DFT results

r2SCAN + SOC run on cubic Ba2HoNbO6 in #225, free holes finished: maximum PF/τ at room temperature = 35 ×10¹⁰ W/(m K² s), maximum PF/τ at 600 K = 63 ×10¹⁰ W/(m K² s), maximum PF/τ at 900 K = 77 ×10¹⁰ W/(m K² s)
HSE06 + SOC run on tetragonal ZnIn2SnSb4 in #121, free holes finished: maximum PF/τ at room temperature = 4.0 ×10¹⁰ W/(m K² s), maximum PF/τ at 600 K = 12 ×10¹⁰ W/(m K² s), maximum PF/τ at 900 K = 26 ×10¹⁰ W/(m K² s)